First-principles data

HCl adsorbed on Ru(0001) precovered with 9.8 O per nm², 1.02 nm² cell; rev-vdW-DF2; shortest Cl–Ru bond length between adsorbate and surface 2.55 Å; chlorine–hydrogen bond length in the adsorbate 1.32 Å